According to r2SCAN, HgK2O6Te2 (P-1) has an enthalpy of formation of -1.2 eV per atom.